rev-vdW-DF2 gives HfCaAs2 (R-3m) ((0001) plane strained biaxially by -1%) a volume of 22.5 Å³/atom.
DFT-LDA gives GeSiN2O (Cc) ((001) plane strained biaxially by +3%) a hole mass (harmonic mean over directions) of 2.318 m_e.
PBE+U predicts that CrNa3B2O6 (P21/c) has a largest spin moment on one atom of 2.910 μB.
PBE+D3(BJ) gives LaZrBr2 (R3m) (-0.5% biaxial strain in the (0001) plane) a lattice constant a of 3.670 Å, a lattice constant c of 29.44 Å, a density of 5.657 g/cm³, a mean distance to the nearest neighbour of 2.910 Å, a shortest distance from Zr to its first shell of neighbours of 2.781 Å and a longest distance from Zr to its first shell of neighbours of 2.781 Å.